formula; space group; method; result
rhombohedral UPa3Rb3S8; No. 166; r²SCAN+rVV10; calculated VBM-to-CBM gap of the insulating spin channel 3.04 eV
orthorhombic RuZnTlF6; No. 74; r²SCAN shifted to the HSE06 gap; "long-wavelength limit of the optical refractive index n∞ 1.67; high-frequency dielectric constant 2.78; n at 589 nm 1.70; Δn (long-wavelength limit) 0.037; Δn at 589 nm 0.056; direct-transition absorption onset at α = 1 × 10⁴ cm⁻¹ 2.92 eV"
monoclinic RuNiSb4; No. 10; DFT (r2SCAN); formation energy from the elements -0.21 eV per atom
monoclinic UCs4Br7; No. 12; r²SCAN+U; "minimum uranium–bromine bond distance d_min 2.88 Å; minimum cesium–bromine bond distance d_min 3.52 Å"